DFT results

Ni6IrGd4Si6 in Im-3m, no. 229; PBE+U; largest spin moment on one atom 6.910 μB